Computed values

PBEsol run on GdMgPt2Sc2 in No. 12 finished: magnetization M = 1.21 μ_B/atom
HSE12s run on hexagonal FeInO3, at p = 12 GPa (remark: not the ground state) finished: magnetization M = 1.00 μ_B/atom